First-principles data

HfZrN in Cmmm, #65 by PBEsol → ΔHf -1.4 eV/atom